Within scalar-relativistic r2SCAN, an isolated neutral Be–As atom pair (lowest-energy electronic state found) is found to have a HOMO eigenvalue at an interatomic distance of 1.4 Å of -5.94 eV, a HOMO eigenvalue at an interatomic distance of 1.5 Å of -5.65 eV, a HOMO eigenvalue at an interatomic distance of 1.6 Å of -5.40 eV, a HOMO eigenvalue at an interatomic distance of 1.8 Å of -5.04 eV and a HOMO eigenvalue at an interatomic distance of 2 Å of -4.70 eV.
Within scalar-relativistic r2SCAN, an isolated neutral Y–Lu atom pair (lowest-energy electronic state found) is found to have a HOMO eigenvalue at an interatomic distance of 1.4 Å of -3.34 eV, a HOMO eigenvalue at an interatomic distance of 1.5 Å of -2.92 eV, a HOMO eigenvalue at an interatomic distance of 1.6 Å of -2.64 eV, a HOMO eigenvalue at an interatomic distance of 1.8 Å of -2.87 eV, a HOMO eigenvalue at an interatomic distance of 2 Å of -2.44 eV and a HOMO eigenvalue at an interatomic distance of 2.2 Å of -2.99 eV.
Within scalar-relativistic r2SCAN, an isolated neutral Mg–Ag atom pair (lowest-energy electronic state found) is found to have a HOMO eigenvalue at an interatomic distance of 0.5 Å of -5.96 eV, a HOMO eigenvalue at an interatomic distance of 0.6 Å of -5.77 eV, a HOMO eigenvalue at an interatomic distance of 0.7 Å of -4.65 eV, a HOMO eigenvalue at an interatomic distance of 0.8 Å of -4.86 eV, a HOMO eigenvalue at an interatomic distance of 0.9 Å of -4.82 eV and a HOMO eigenvalue at an interatomic distance of 1 Å of -4.17 eV.
an isolated neutral He–W atom pair (lowest-energy electronic state found) was studied in scalar-relativistic r2SCAN, where its HOMO eigenvalue at an interatomic distance of 2.4 Å equals -4.06 eV, its HOMO eigenvalue at an interatomic distance of 2.6 Å equals -4.14 eV, its HOMO eigenvalue at an interatomic distance of 2.8 Å equals -4.20 eV and its HOMO eigenvalue at an interatomic distance of 3 Å equals -4.24 eV.